DFT results

cubic Cu7Pd [Fm-3m, #225] by DFT (LDA) -> density of states within about 0.2 eV of the Fermi level 0.282 states/eV per atom